crystal & symmetry & system & method & remark & surface energy [J/m2] \\
\hline
(110) TiVMoCo surface & P4mm, tetragonal & slab thickness = 6.4 Å & DFT (PBEsol) & - & 2.58 \\
(110) Mg$_{5}$Ni surface & P4/mmm, tetragonal & slab thickness = 4.4 Å & DFT (PBEsol) & - & 0.89 \\
(100) Ag$_{3}$SiTe$_{4}$ surface & I$\bar{4}$2m, tetragonal & slab thickness = 15.4 Å & hybrid DFT (HSE06) & doubtful: it includes the strain energy of another functional's geometry & 0.22 \\
PbPo & Fm-3m & (110) surface, 7.0 Å film & hybrid DFT (HSE06) & doubtful: it includes the strain energy of another functional's geometry & 0.43 \\
(010) ordered Mg$_{0.5}$Cd$_{0.5}$S surface & Cm, monoclinic & slab thickness = 10.2 Å & DFT (r2SCAN) & - & 0.57 \\
(101) LaRhAsF surface & P4/nmm, tetragonal & slab thickness = 7.3 Å & r²SCAN+SOC & - & 1.10 \\
CaAgGa4 & C2/m & (001) surface, 15.5 Å film & DFT (PBEsol) & - & 1.04 \\
(010) TiVO$_{4}$ surface & P2$_{1}$/m, monoclinic & slab thickness = 9.2 Å & hybrid DFT (HSE06) & - & 0.60 \\
(010) CaPtGa$_{2}$ surface & Cmcm, orthorhombic & slab thickness = 10.1 Å & DFT (r2SCAN) & - & 0.87 \\
VRh4Pt4 & I4/mmm & (100) surface, 8.1 Å film & DFT (PBEsol) & - & 2.76 \\
(11$\bar{2}$0) CrMo$_{2}$CN$_{2}$ surface & P$\bar{6}$m2, hexagonal & slab thickness = 4.2 Å & PET-OMat-S (machine-learned potential) & - & 2.61 \\
Cd5SSeTe3(010) surface & Cm & film thickness 6.7 Å & DFT (r2SCAN) & - & 0.32 \\